Computed values

At the r²SCAN level, Ba2Ag7Zn (space group P-4m2) shows a plasma frequency of 3.95 eV, a v$_F$,rms of 6.58 ×10⁵ m/s, a figure of merit ρ$_{0λ}$ of 22.0 ×10⁻¹⁶ Ω m², a plasma frequency along the direction where it is lowest of 2.97 eV, a largest principal plasma frequency of 4.36 eV and a resistivity–mean free path product along the best axis of 18.3 ×10⁻¹⁶ Ω m².

According to r²SCAN, AlAsBiO$_6$ (space group P$\bar{3}$1c, No. 163) has a volume of 11.0 Å3/atom.

According to HSE06, AuF$_{12}$Ta$_2$ (space group P$\bar{1}$, No. 2) has a theoretical band-gap energy of 3.19 eV.

According to r²SCAN, MnNi$_4$Zn (space group P$\bar{1}$, No. 2) has a Ni–Ni nearest-neighbor distance of 2.42 angstrom, a distance between the nearest manganese and nickel atoms of 2.44 angstrom and a Zn–Zn nearest-neighbor distance of 2.48 angstrom.